W7Co6 (R-3m), (10-11) surface, 12.2 Å slab; PBEsol; workfunction: 4.7 eV
Sr5Ga2 (C2/c), (001) surface, 12.1 Å film; SCAN+rVV10; workfunction: 2.9 eV